cubic AlNiPdTi (space group #216), neutral vacancy on the Ti sublattice, 32-atom supercell, referenced to the pure elements | HSE06 (remark: doubtful: it includes the strain energy of another functional's geometry) | formation energy: 1.4 eV
monoclinic GaZnMg₆ (space group #12), neutral interstitial B, 32-atom supercell | r2SCAN | largest shift of a host atom: 0.134 Å
monoclinic Mg₂SeIBr (space group #12) | LDA | volume: 25 Å³ per atom
In₂Au₂Ca, thin film exposing the (100) face, about 9 Å thick, orientation given in the ordered crystal's axes, with silicon in place of the outermost indium | HSE06 | work function: 3.7 eV
tetragonal AgZn₃Cu₂Y₆ (space group #107) | r2SCAN+D3(BJ) | volume: 22 Å³ per atom
monoclinic ordered In₀.₅Ga₀.₅S₀.₅Se₀.₅ (space group #10), Cd-on-In substitution, sublattice concentration 1/8 | LDA | calculated widest gap near the Fermi level: 0.687 eV | calculated gap between filled and empty levels: 0.000 eV
AlB2-type NbB₂ (space group #191) | PBEsol | lattice constant a: 3.094 Å | lattice constant c: 3.290 Å [lab value: a = 3.089, c = 3.303 Å (ε, hexagonal)]
TaNb3W4 (space group Pmmm), Mo substituting for W (next to 8 Nb), 6.25% Mo | PBEsol | density of states within about 0.4 eV of the Fermi level: 0.728 states/eV per atom
rhombohedral InScO₃ (space group #148) | AM05 | formation energy: -2.5 eV per atom
orthorhombic Ba₃GeO (space group #62) | r2SCAN+D3(BJ) | formation energy: -1.6 eV per atom
tetragonal CoZrBC (space group #129), (100) face, film 5.0 angstroms in thickness | PBEsol | density of states within about 0.2 eV of the Fermi level: 0.733 states/eV per atom
tetragonal Zn₄ScLa₃ (space group #123), (110) face, film 7.4 angstroms in thickness | PBEsol | surface energy: 1.0 J/m²
NbAgIn2 (space group P4/mmm), Mg substituting for Ag, 1 in 8 | r2SCAN | lattice constant a: 4.372 Å | lattice constant c: 4.066 Å | mean distance from the doped site to its 12 nearest neighbours: 3.032 Å | change in volume per atom: 0.423 %
InAl4As2Sb3 (space group Cm) | SevenNet-0+D3(BJ) (machine-learned potential) | lowest optical phonon at the zone centre (negative if imaginary): 43.17 cm⁻¹
hexagonal Ni₃Ta₂Ge (space group #194), (101̄0) face, film 12.6 angstroms in thickness | HSE06 (remark: doubtful: it includes the strain energy of another functional's geometry) | surface energy: 2.6 J/m²
cubic AlMn (space group #221), Mo-on-Mn substitution, sublattice concentration 1/16 | r2SCAN | lattice constant a: 3.041 Å | mean distance from the doped site to its 8 nearest neighbours: 2.652 Å | change in volume per atom: 0.983 %
monoclinic ordered HfSnS₂.₅Te₁.₅ (space group #8), neutral vacancy on the Te sublattice (4-fold site), 36-atom supercell, referenced to the pure elements | LDA (remark: doubtful: it includes the strain energy of another functional's geometry) | formation energy: 0.8 eV
rhombohedral Sc₂YN (space group #166), (112̄0) face, film 4.9 angstroms in thickness | HSE06 | work function: 3.2 eV
fluorite-type PtAl2 (space group Fm-3m), Li substituting for Pt, 1 in 16 | LDA (remark: doubtful: it includes the strain energy of another functional's geometry) | substitution energy: 3.3 eV
hexagonal Ca₃As₂P (space group #189), neutral antisite As on the P sublattice, 36-atom supercell | rev-vdW-DF2 | calculated gap between filled and empty levels: 0.000 eV
cubic In₂Ti₆N (space group #225), (111) face, film 19.1 angstroms in thickness | r2SCAN+SOC | density of states within about 0.2 eV of the Fermi level: 1.203 states/eV per atom
tetragonal Cu₈P (space group #139), (100) face, film 3.8 angstroms in thickness | PET-MAD-S 1.6 (machine-learned potential) | surface energy: 1.7 J/m²
hexagonal Zn₃Ti (space group #194), (0001) face, film 4.3 angstroms in thickness | r2SCAN | surface energy: 1.4 J/m²
hexagonal MoZnN₂ (space group #194), (112̄0) face, film 4.3 angstroms in thickness | PBEsol | surface energy: 2.7 J/m²